r2SCAN+rVV10 run on CsNaTiO3 (Cmcm), Se(O) (6-fold site), 1 out of 24 finished: energy of substitution = 3.74 eV
EAM (force field) run on Pd5Au (Cmmm) finished: K_0 = 185 GPa
r²SCAN run on SrCuAsF (P4/nmm), (101) surface, 11.0 Å film finished: work function φ = 2.86 eV
r²SCAN run on Ca2PdAu (P2_1/m) finished: theoretical E_g = 0.00 eV
r²SCAN run on InGaBP3 (Cm) finished: formation energy from the elements = -0.27 eV per atom
PBEsol run on La6As2SbP3 (C2/m) finished: DOS near E_F (about ±0.4 eV) = 0.213 states/eV per atom
LDA run on PdNi2Ge2 (P1), Au(Pd) (12-fold site), 1 out of 6 finished: DOS near E_F (about ±0.4 eV) = 0.437 states/eV per atom
r²SCAN run on Hf4ZnGeC2 (P-6m2), Ta(Hf) (site 2 of 2), 1 out of 16 finished: a-axis lattice constant = 3.271 Å, c-axis lattice parameter = 13.75 Å, average bond length at the dopant site (3 nearest neighbors) = 2.179 Å, relative change in mean atomic volume = -1.030 %
r²SCAN run on ScCu2InO4 (C2/m), Ni substituting for Cu (site 2 of 3), 1 in 8 finished: a-axis lattice constant = 11.60 Å, b-axis lattice constant = 3.260 Å, c-axis lattice parameter = 11.33 Å, average bond length at the dopant site (2 nearest neighbors) = 1.811 Å, relative change in mean atomic volume = 0.035 %
r²SCAN run on In3Ga3N2As4 (Cm), C(N), 1 out of 6 finished: energy of substitution = 2.02 eV
SevenNet-0 (machine-learned potential) run on Ti3WCo2 (P4/mmm) finished: cell volume per atom = 14.2 Å³ per atom
r2SCAN+D3(BJ) run on MgZn5SSe5 (Cm), Ga(Zn) (site 1 of 5), 1 out of 15 (remark: doubtful: it includes the strain energy of another functional's geometry) finished: energy of substitution = 1.65 eV
HSE06 run on Nb2W3Mo4 (P-3m1), (11-20) slab, t_film = 4.5 Å (remark: doubtful: it includes the strain energy of another functional's geometry) finished: surface energy γ = 3.18 J/m^2
HSE06 run on Zr5GaSn2 (C2/c), neutral Vac(Zr) (15-fold site), 32-atom supercell finished: DOS near E_F (about ±0.4 eV) = 0.672 states/eV per atom
r²SCAN run on In6ReO12 (R-3), neutral H(i), 38 atoms per supercell, pure elements as reference finished: formation energy E_f = -0.03 eV
r²SCAN run on L21 TiFe2Ga, (110) slab, t_film = 4.1 Å finished: average nearest-neighbor distance ⟨d_NN⟩ = 2.419 Å, height difference between the highest and lowest nuclei in the film = 2.643 Å, minimum nearest-neighbour distance = 2.401 Å
AM05 run on CsIF6 (R-3), (11-20) surface, 8.1 Å film finished: electron affinity = 3.31 eV
LDA run on CrPd6Sn (P4/mmm), neutral Vac(Pd) (next to 8 Pd and 4 Sn), 32 atoms per supercell, pure elements as reference (remark: doubtful: it includes the strain energy of another functional's geometry) finished: formation energy E_f = 1.38 eV
PBEsol run on Ba4SeSTe2 (Pmm2) finished: v_L (polycrystal) = 3.563 km s⁻¹, transverse sound velocity v_t of the polycrystalline aggregate = 2.019 km s⁻¹, Debye temperature Θ_D from the average sound velocity = 199.6 K
MACE-MPA-0 (machine-learned potential) run on D0a Cu3Al, Bi substituting for Al, 1 in 8 finished: energy of substitution = 2.24 eV
HSE06 run on Au5Sn (R32) (remark: doubtful: the k-mesh, or the interpolation on it, may be too coarse) finished: DOS near E_F (about ±0.4 eV) = 0.217 states/eV per atom
HSE06 run on CdAl4Sb3AsSe (Pm) (remark: doubtful: it includes the strain energy of another functional's geometry) finished: alloy formation enthalpy from the R3m parent compounds CdAl4As4Se and CdAl4Sb4Se = 15.34 meV/atom
HSE06 run on Cd7HgS6Se2 (P3m1), Sb(Se) (next to 1 Cd and 3 Hg), 1 out of 6 finished: theoretical widest DOS gap near the Fermi level E_F = 0.503 eV, theoretical E_gap (HOMO-LUMO) = 0.000 eV
r²SCAN run on Fe2Si3 (P-3m1), neutral Si(Fe), supercell of 30 atoms, under silicon-rich conditions (remark: doubtful: a missing or small moment may come from starting with too little spin, or none) finished: formation energy E_f = 0.59 eV
HSE06 run on MoCo3Al2 (P4/mmm), In substituting for Al, 25% In finished: DOS near E_F (about ±0.4 eV) = 0.279 states/eV per atom
SCAN+rVV10 run on RbHgBiBr6 (P312), neutral F interstitial, 27-atom cell finished: theoretical widest DOS gap near the Fermi level E_F = 1.777 eV, theoretical E_gap (HOMO-LUMO) = 0.663 eV
LDA run on YFeF6 (C2/m), (100) surface, 10.5 Å film finished: electron affinity = 7.98 eV
PBEsol run on Fr2RbSb (P6_3/mmc), (0001) slab, t_film = 6.0 Å finished: valence band maximum below the vacuum level = 2.05 eV
r²SCAN run on Sr2SiF8 (C2/m) finished: theoretical E_g = 7.60 eV
r²SCAN run on AgCu3 (P4/mmm), Zn(Ag), with 12.5% zinc finished: DOS near E_F (about ±0.4 eV) = 0.264 states/eV per atom
PBEsol run on SmAu2Si2 (I4/mmm), (100) slab, t_film = 4.3 Å finished: DOS near E_F (about ±0.2 eV) = 2.592 states/eV per atom, spin polarisation of the electronic states near the Fermi level = 76.76 %, largest single-site spin moment (m_max) = 5.676 Bohr magnetons
HSE06 run on ZrNiCuAl (F-43m), (110) surface, 4.3 Å film finished: valence band maximum below the vacuum level = 4.08 eV